Simulation summary

| Crystal | Case | Functional | Electron band mass [m_e] |
|---|---|---|---|
| Ga2SeS | sheet, +1% biaxial strain in its plane | GGA-PBE | 0.19 |